DFT results

Calculations on ordered InSe₀.₅S₀.₅ in #160 with WC yield a mh* (harmonic average over directions) of 0.135 m₀.
Calculations on ordered Ga₀.₆Al₀.₄N in #160 (+0.75% (0001) biaxial strain) with r²SCAN+rVV10 yield a me* of 0.22 m₀.
Calculations on HfTaNb2N4 in P3m1 with GGA-PBEsol yield a volumetric mass density of 11.72 g cm⁻³, an average nearest-neighbor distance of 2.193 Å, a unit-cell parameter a of 2.987 Å, a cell length c of 11.03 Å and a mean Hf-site bond distance (CN = 6) of 2.240 Å.
With MACE-MPA-0 (machine-learned potential), we obtain for Pb2HfZrO6 in Pmm2 a mean atomic volume of 14.9 Å^3/atom.